Calculated properties

Crystal & System & Theory & Remark & Adsorption energy (negative if bound) [eV] \\
\hline
ZrCp(NMe2)3 adsorbed on θ-TaN(0001), with a full layer of NH in the places of the next N & 1.12 intact molecules per nm² & r2SCAN+rVV10 & not checked against measurements; an idealized termination & -1.00 \\